Simulation summary

With r²SCAN, we obtain for In4HgTe3 (Pmmm, no. 47) (remark: doubtful) an energy relative to the P2/c ordering of 20.32 meV/atom. Calculations on GaTaO4 (gallium orthotantalate) (P1, no. 1) with AM05 (remark: doubtful: it includes the strain energy of another functional's geometry) yield an energy relative to the P2/c ordering of 37.68 meV/atom.